First-principles data

HSE06@PBE gives 1T-hafnium disulfide [P3̄m1] (-1% [11̄00] uniaxial strain) a calculated lowest direct band-gap energy E_dir of 2.785 eV.

HSE06 gives AlTaO4 [P2/c] a calculated lowest direct band-gap energy E_dir of 5.458 eV.

PBEsol predicts that TiZr₂HfO₈ [Cm] (-3.6% uniaxial deformation along [100], cell otherwise fixed) has a calculated lowest direct band-gap energy E_dir of 3.114 eV.

PBEsol gives CuAuBi₂S₄ [Pm] (remark: doubtful: the gap is so narrow that the bands may be crossed or inverted) a calculated lowest direct band-gap energy E_dir of 0.141 eV.

HSE06@PBE gives Sr₂KAsI₂ [P6̄m2] a calculated lowest direct band-gap energy E_dir of 1.694 eV.

PBE0@PBE gives h-tungsten trioxide [P6/mmm] (15 GPa) a calculated lowest direct band-gap energy E_dir of 3.727 eV. In experiments on WO3 (P21/c) at ambient pressure, the smallest direct gap is 3.5 eV (direct optical gap, photoelectrochemical).

HSEsol predicts that ordered InP₀.₂₅As₀.₇₅ [Cmm2] has a calculated lowest direct band-gap energy E_dir of 0.268 eV.

HSE06 gives GeSi₂ [P3m1] (-2.4% biaxial strain parallel to (112̄0)) a calculated lowest direct band-gap energy E_dir of 1.708 eV.

HSE06@PBE predicts that InAlO3 [R3c] has a calculated lowest direct band-gap energy E_dir of 3.806 eV.

HSE06@PBE gives Zn₄CdMgO₆ [Cm] a calculated lowest direct band-gap energy E_dir of 2.342 eV.

PBE predicts that TaPb₂LaO₆ [R3̄] (+2.4% shear, axes [112̄0] and [0001]) has a calculated lowest direct band-gap energy E_dir of 2.774 eV.

HSE06@PBE gives ordered W₀.₅Mo₀.₅O₃ [Pmm2] (+2% biaxial strain parallel to (010)) a calculated lowest direct band-gap energy E_dir of 2.330 eV.

r2SCAN+D3(BJ) gives Al₅GaSb₃As₃ [Pm] (+1.5% [001] uniaxial strain) a calculated lowest direct band-gap energy E_dir of 0.887 eV.

HSE06 predicts that ordered Mg₀.₅Zn₀.₅Te [P3m1] has a calculated lowest direct band-gap energy E_dir of 2.246 eV.

r2SCAN gives GaAlInYO₆ [R3] (+1% biaxial strain parallel to (0001)) a calculated lowest direct band-gap energy E_dir of 3.381 eV.

LDA gives ordered In₀.₂₅Ga₀.₇₅P [P3m1] a calculated lowest direct band-gap energy E_dir of 0.652 eV.